Computed values

With DFT-r2SCAN, we obtain for an O atom (bonded to 2 In and 1 Ga; to 3 In and 1 Ga without the defect; 2.39 Å from the defect) at interstitial H (charge -1; as a hydroxyl; nearest metals In at 2.5 Å, Zn at 2.7 Å, Zn at 2.7 Å, In at 3.6 Å and Ga at 3.6 Å) in low-density a-InGaZnO$_{4}$ (ρ = 4.75 g/cm³) (remark: not checked against measurements; a learned potential made the glass; metals trap two of the electrons, and in HSE06 such forms are almost never as stable as charge +1; without the cell's charged background, about 0.2 eV higher per unit of positive charge; with the core hole its sign may differ) an initial-state O 1s core-level shift (CLS) from the mean O binding energy in the defect-free film of -0.76 eV and a defect-induced initial-state shift in the O 1s binding energy of the same atom of -0.42 eV.
Calculations on a substitutional Pt impurity complexed with the Li interstitial ($\mathrm{Pt_{Si}}$–$\mathrm{Li_{i}}$) in Si (charge -1, spin 1, about Cs symmetry, nucleus: Pt with 4 Si at 2.32 to 2.35 Å and 1 Li at 2.45 Å, part of the defect and with the most spin) with r2SCAN on HSE06 geometries (remark: the ground state is unsure; sensitive to the k-mesh) yield an integrated spin magnetization in the atom's Voronoi volume of 0.445 electrons.
With optB88-vdW//rev-vdW-DF2, we obtain for the reaction Ir(EtCp)(cod)* → Ir(cyclo[C(CHCH3)CHCHCHCH])(cod)* + H* on Ir(211) precovered with 5.5 H per nm² (1.82 nm² cell, cod: 1,5-cyclooctadiene) (remark: the same calculation in rev-vdW-DF2 missed its lab check on clean surfaces' barriers; any barrier to entering the layer is left out) an apparent activation barrier, referenced to the gas-phase reactant of -1.97 eV.
Calculations on an O atom (in CH5O3Si; bonded to 2 O) of the adsorbed product of the step O-SiH2Me* + O3 → O-SiHMe(OOOH)* (earlier: SiH3Me binds at O-H and loses H as H2) on low-cristobalite SiO$_{2}$ (101) facet terminated by single silanols at 4.9/nm² (θ = 0.61 nm⁻²) with r2SCAN on r2SCAN+rVV10 geometries (remark: the product may have lower forms; less sure, as electrons probably drifted into a level that the hole pulls down) yield a QTAIM charge of O in the presence of the core hole, including the hole's charge of 0.05 e and a change in adsorbate Bader electron population from the ground state to the core-hole state (overestimates electron transfer) of 0.10.
With DFT-r2SCAN, we obtain for Ag on Al's site in alpha-Al2O3 (R-3c) (net spin 1 μB at charge +1 and 2 μB at charge 0) a configuration-coordinate difference ΔQ between the q = +1 and q = 0 equilibrium geometries of 1.25 amu^½ Å and a max. atomic displacement, +1/0 of 0.09 Å.
Calculations on the removal of one surface atom as Ru(g) on initially clean Ru(10$\bar{1}$0) after adsorption of 4.4 S atoms per nm² (0.92 nm² supercell) with rev-vdW-DF2//r2SCAN+rVV10 (remark: not checked against measurements; an upper bound; its electronic state is in doubt; r2SCAN+rVV10's magnetism here may be an artefact) yield a removal energy at the easiest site found, with any ligands taken from the surface of 7.93 eV.
With rev-vdW-DF2//r2SCAN+rVV10, we obtain for hexafluorobutadiene adsorbed on fluorinated bixbyite Y2O3(111), with 3.1 bridging F per nm² (undissociated, 0.52 molecules/nm²) (remark: not checked against measurements; at best metastable, as a reacted form is lower in r2SCAN+rVV10) an adsorbate binding energy E$_{b}$ (more negative = stronger binding) of -1.85 eV.
With r2SCAN+rVV10//rev-vdW-DF2, we obtain for AlH(CH$_{3}$) adsorbed on the (111) face of Al$_{3}$Sc terminated by both aluminum and scandium and already bearing 10.3 scandium adatoms per square nanometer (supercell area of 1.16 nm²) (remark: the same calculation in rev-vdW-DF2 missed its lab check on clean surfaces; may include the slab's own magnetism; an adsorbed state may be short-lived) a ΔE$_{f}$ vs. Al(s) and CH$_{4}$(g) of -0.75 eV.
With DFT-r2SCAN, we obtain for Sb migration by the vacancy mechanism in 3C-SiC (F-43m) (path: the lowest for long-range travel, on Si's site, paired with a vacancy of Si, charge 0) (remark: not checked against measurements) a ΔP$_{min}$, lowest principal value of the transition-state elastic dipole tensor less the orientational average of the ground-state one (P > 0 for expansion) of 2.9 eV, a middle principal value of the elastic dipole difference between the transition state and the orientational average of the ground state, positive for expansion of 17.9 eV and a largest principal value of the saddle-point elastic dipole tensor relative to the orientationally averaged ground-state dipole tensor (positive for lattice expansion) of 27.4 eV.
Calculations on a Sc-on-Hf substitution (ScHf) in HfSiO$_{4}$ (I4$_{1}$/amd) with DFT-r2SCAN yield a number of unpaired electrons (q = 0) of 1 and a number of unpaired electrons (q = -1) of 0.0.
With RPBE at r2SCAN's lattice, we obtain for Mg on Ga's site next to interstitial F in wurtzite GaN (P63mc) (charge 0, Cs symmetry, local vibrational mode: the highest of 6, mainly a stretch of N-F) a vibrational frequency in the harmonic approximation of 755 cm^-1.
With a mean-field microkinetic model on RPBE//rev-vdW-DF2 (worse than guessing on published processes), we obtain for thermal ALD of CuAl on Al/Cu-terminated η2-CuAl(001) (axes b < c < a) from [CuCl]3, then Al(CH3)3, then H2 (doses: 10 Pa for 2 s then 100 Pa for 10 s then 100 Pa for 10 s, with 5 s purges) (remark: this model missed its lab check; growth may be false or begin too cold, as the functionals may put it too far downhill; growth from the precursor alone may be false; saturation is unsure, as dense layers rebuild the surface; self-limited growth, off the film's composition) a net Al GPC at 100 °C of 0.00 atoms/nm², a net Cu GPC at 100 °C of 8.0 atoms/nm², a net Al GPC at 200 °C of 0.020 atoms/nm² and a net Cu GPC at 200 °C of 6.2 atoms/nm².
With optB88-vdW on rev-vdW-DF2 geometries, we obtain for an ordered monolayer of the thiol C11H22S (R-SH → RS* + H*, R = undec-10-enyl, H* on a surface anion) on clean wurtzite ZnO(10$\bar{1}$0) (remark: this kind of calculation missed its lab check) a SAM packing density with the lowest energy per adsorbate (2.98 vs 3.98 vs 4.47) of 2.98 molecules/nm².
Calculations on a normal As–As bond plus one extra Cl atom near the interface of Al$_{2}$O$_{3}$ with As-terminated In$_{0.5}$Ga$_{0.5}$As(001) (distance from interface 1 1.2 Å, within In$_{0.5}$Ga$_{0.5}$As, upper (001) face ending in As and adjoining Al$_{2}$O$_{3}$) with DFT-HSE06 (remark: one site in one model; the passivant doesn't stay bonded at the defect; includes a wider rearrangement of the stack; not checked against measurements) yield an E$_{pass}$ (vs. Cl$_{2}$ molecules, E$_{F}$ at In$_{0.5}$Ga$_{0.5}$As midgap, exothermic if negative) of -1.69 eV and a ΔE$_{r}$ of passivation by HCl releasing 1/2 H$_{2}$ (ΔE$_{r}$ < 0 exothermic), E$_{F}$ = midgap of In$_{0.5}$Ga$_{0.5}$As of -0.71 eV.
With DFT-r2SCAN, we obtain for P substituting for Al at the coincidence interface of RuAl(110) with Ta-terminated WC-type TaN(0001) (one solute atom per 1.51 nm², matched at 6:10 surface cells, rotated by 24.7°, TaN strained by 1.6% and -0.5%) (remark: this method missed its lab check; an idealized interface, with no sites tried inside the TaN; the host has moments that may be an artifact; may not be fully relaxed; the conductor would break within itself first) a free-surface minus interface segregation energy per solute atom (Rice-Wang, negative = embrittling), with the solute on the TaN fracture surface of 1.35 eV and a solute effect on work of separation, ΔW$_{sep}$ per unit area, solute on the TaN cleavage surface of 0.14 J/m^2.
With rev-vdW-DF2, we obtain for the elementary step SiH$_{2}$Cl$_{2}$* → SiHCl$_{2}$* + H* on the Pt-precovered (17.7 per nm²) Si-terminated PtSi(011) surface, axes b < a < c (supercell area of 1.58 nm²) a length of the breaking Si-H bond in the transition state of 1.56 Å, a transition-state imaginary-mode wavenumber with immobile slab atoms, sign dropped of 73 cm^-1, a q$_{ads}$(TS), net Bader charge of 0.09 e and a ZPE(TS) − ZPE(reactant state) of -0.02 eV.
With DFT-HSE06, we obtain for a Hf-on-Al substitution complexed with a missing Al atom (HfAl–VAl) in AlN (charge -1, spin 1/2, about C1 symmetry, nucleus: Al with 4 N at 1.87 to 1.89 Å, 1.89 Å from the atom with the most spin) (remark: the isotropic part lacks core polarization) an a$_{iso}$(²⁷Al) of -25.8 MHz and a ²⁷Al dipolar hyperfine coupling b (A$_{∥}$ = a$_{iso}$ + 2b) of 1.25 MHz.
With rev-vdW-DF2, we obtain for subsurface chlorine occupying an interstitial position in Al-terminated Al$_{3}$Ti(110) (energetically most favourable site 2.15–5 Å into the slab, at 1.4 Cl atoms per square nanometre) (remark: metastable, as a structure with a displaced host atom lies over 1 eV lower) a lowest of the three Cl normal-mode frequencies in a rigid host of 209 cm^-1, a frequency ν of the second stiffest of the three localized Cl modes with the host held fixed of 351 cm^-1 and a highest of the three vibrational frequencies of Cl (host atoms fixed) of 381 cm^-1.
Calculations on S on O's site next to a vacancy of O in monoclinic HfO2 (P21/c) (charge -2, on the O site with 3 Hf at 2.04 to 2.14 Å, atom: Hf with 5 O at 2.08 to 2.24 Å and 1 S at 2.41 Å, 2.1 Å from the defect) with r2SCAN ΔSCF (remark: such values missed their lab check, which had only other elements; the frozen core may make Hf's shifts 10 to 20% too large) yield an initial-state component of the hafnium 4f XPS chemical shift, referenced to the defect-free host of -0.89 eV.
Calculations on the recoil ejection of Br from the surface of aluminum (110) (clean starting surface, added bromine coverage 2.2 nm⁻²) (kick along the outward normal to the Br atom, which has 1 Br-Al bond to the surface and is outermost, 0.90 nm² cell at 0 K, one trajectory after a recoil of 3.346 eV, the departing fragment being the kicked atoms with any ligands that hung on them, less any that have broken away) with r2SCAN molecular dynamics yield a magnetic moment within the departing fragment's atomic spheres at 21.57 fs of 0.00 μ_B, a magnetic moment within the departing fragment's atomic spheres at 40.65 fs of 0.00 μ_B, a magnetic moment within the departing fragment's atomic spheres at 71.81 fs of 0.00 μ_B, a magnetic moment within the departing fragment's atomic spheres at 124.84 fs of 0.00 μ_B, a magnetic moment within the departing fragment's atomic spheres at 156 fs of 0.00 μ_B and a magnetic moment within the departing fragment's atomic spheres at 239.95 fs of 0.00 μ_B.
With harmonic transition-state theory on r2SCAN+rVV10//rev-vdW-DF2, we obtain for the Langmuir–Hinshelwood step Rh(CH$_{2}$CHCH$_{2}$)(CO)$_{2}$* + O* → Rh(CH$_{2}$CHCH$_{2}$)(CO)* + CO$_{2}$* on the (211) surface of Rh precovered with 7.5 O per nm² (supercell area of 1.07 nm²) (remark: the same calculation in rev-vdW-DF2 missed its lab check on clean surfaces' barriers; the layer rearranges into a higher form than its reference, and a lower one may exist; the barrier may be too low, as DFT didn't follow the whole path; DFT didn't follow the whole path; the slab's lower magnetic state isn't used; may be too fast, as any rise to the separated fragments isn't counted) a 200 °C forward rate constant per site at unit coverages, log10(k/s⁻¹) of -2.1, a 300 °C forward rate constant per site at unit coverages, log10(k/s⁻¹) of 0.5 and a 400 °C forward rate constant per site at unit coverages, log10(k/s⁻¹) of 2.4.
With r2SCAN on r2SCAN+rVV10 geometries, we obtain for a surface Ta atom (bonded to 10 Ta, and to 2 C and 2 O of the adsorbate; level with the adsorbate-free surface's top heavy atom) beside reacted W(CO)6 (split into C5O5W (on Ta) and CO (on Ta)) on uncovered (110) face of tantalum (θ = 0.81 nm⁻²) (remark: other products may be lower) a Q$_{Bader}$ of Ta (ground state) of 0.70 e and a QTAIM charge of Ta in the presence of the core hole, including the hole's charge of 0.00 e.
With DD-r2SCAN, we obtain for a Mg-on-Si substitution complexed with a Ti-on-Si substitution (MgSi–TiSi) in β-Si$_{3}$N$_{4}$ (M$_{tot}$ = 1 μ_B at q = +1, M$_{tot}$ = 0 μ_B at q = 0) (remark: such values missed their lab check) a ħΩ (charge +1, +1/0 configuration coordinate) of 61 meV, a lattice relaxation energy in charge state 0, starting from the relaxed structure of charge state +1 of 0.97 eV, a Huang–Rhys factor on the q = 0 potential energy surface, starting from the q = +1 structure of 12, a ħΩ (charge 0, +1/0 configuration coordinate) of 70 meV and a spectral width of the emission at T = 0 K (e⁻ capture, initial q = +1) of 0.66 eV.
Calculations on the cyclo[C(CH$_{2}$CH$_{3}$)(SiI)CHCHCHCH]* → cyclo[C(CH$_{2}$CH$_{3}$)(Si)CHCHCHCH]* + I* step on NiSi(010) (mixed Ni/Si termination, axes b < a < c) with RPBE//rev-vdW-DF2 (remark: not checked against measurements) yield an energy of reaction with all species adsorbed separately of -0.07 eV.